compound	case	functional	remark	result
HF2⁻-induced splitting of Si(OH)F2-OSiH3 (SiO2 model cluster) at its Si–O bond under aqueous conditions	1 M etchant, 3 more waters treated explicitly, associative channel	DLPNO-CCSD(T)/CBS//B3LYP-D4 plus ωB97M-V/SMD solvation	this method missed its lab check; in ωB97M-V/SMD it lies below a neighboring minimum, so is no barrier from that side	free energy of the third activated complex (H transfer) relative to the sum of the individual reactant free energies at 25 °C 13.9 kJ mol⁻¹
reaction of the OH⁻ ion with Si(GeH3)F2-H (a cluster model of SiGe) in water that breaks the Si-H bond	1 M etchant, 3 more waters treated explicitly, associative channel	ωB97M-V/C-PCM//B3LYP-D4	this method missed its lab check; in ωB97M-V/SMD it lies below a neighboring minimum, so is no barrier from that side	G(TS3, 2 H transfers) − ΣG(isolated reactants) at 25 °C 4.5 kJ mol⁻¹